Simulation summary

In2WO4 (space group C2) | r2SCAN+rVV10 | formation enthalpy: -1.68 eV per atom
Nb₃Ag (space group C2/m, #12) | r²SCAN | volume: 17.9 Å3/atom